AlNi<sub>5</sub>Pt<sub>6</sub> [C2/m, No. 12], (1 0 0) slab, 6.5 Å thick
functional: BEEF-vdW
electronic density of states near the Fermi level (within about 0.2 eV): 1.271 states/eV per atom
spin polarization near the Fermi level: -60.27 %
maximum site-projected spin moment: 0.799 μ_B